AuLaO<sub>3</sub> (space group P2<sub>1</sub>/m), (100) slab, 15.3 Å film by DFT (r2SCAN) → electron affinity (EA) 2.39 eV
Ca<sub>3</sub>Ga<sub>3</sub>Ni<sub>2</sub> (space group C2/m), (010) slab, 6.1 Å film by DFT (r2SCAN) → electronic density of states near the Fermi level (within about 0.2 eV) 0.505 states/eV per atom
In3SnBi (space group C2/m) by hybrid DFT (HSE06) (remark: doubtful: it includes the strain energy of another functional's geometry) → formation enthalpy 0.06 eV per atom
Nb5Cr (space group Cmmm), (010) surface, 13.4 Å film by DFT (r2SCAN) → mean nearest-neighbor separation 2.657 Å, height difference between the highest and lowest nuclei in the film 11.05 Å, separation of the closest pair of atoms 2.553 Å